{"formula": "Al2S3", "sg": "R3, rhombohedral", "xc": "PBEsol", "average volume per atom [A^3/atom]": 20.9}
{"formula": "BaSnO2", "sg": "P4mm, tetragonal", "xc": "rev-vdW-DF2", "remark": "without LO-TO splitting", "highest phonon wavenumber at q = 0 (without LO–TO splitting) [1/cm]": 316}
{"formula": "RuV3O8", "sg": "Cmmm, orthorhombic", "case": "-1.5% uniaxial strain along [001], other dimensions held", "xc": "PBE", "remark": "doubtful", "net magnetization [μ_B/atom]": 0.06}
{"formula": "Na2MnNiO4", "sg": "I-4m2, tetragonal", "case": "-0.8% biaxial strain in the (100) plane", "xc": "PET-OMat-S (machine-learned potential)", "strain-induced change in total energy [meV/atom]": 0.829, "average in-plane stress (tensile positive) [GPa]": -1.684}